Calculated properties

r²SCAN run on Hf2N (P-3m1) finished: electron-phonon resistivity at 300 K = 40.0 μΩ-cm
r2SCAN+SOC run on Hf4Ba5S13 (I4/mmm) (remark: The undoped crystal's own electrons and holes change the coefficient by 10 μV/K or more up to 10¹⁹ per cm³ at 900 K, and the second set's often at heavier doping and lower temperature too. Those values hang on the gap, and on giving electrons and holes the same relaxation time. r2SCAN usually makes a gap too narrow. HSE06 gives these bands a gap of 1.37 eV) finished: intrinsic σ/τ at 600 K = 0.0018 ×10¹⁸ per Ω m s, intrinsic σ/τ at 900 K = 0.056 ×10¹⁸ per Ω m s
r²SCAN run on Ti2CoSe4 (C2/m) finished: shortest Co–Se distance = 2.52 Å, shortest Ti–Se distance = 2.53 Å
r²SCAN run on OsSc4Cl4 (C2/c), at a temperature of 300 K finished: median heat-carrier speed in the most thermally conductive direction = 2.3 km s⁻¹, median τ_ph (heat carriers, highest-κ direction) = 6.4 ps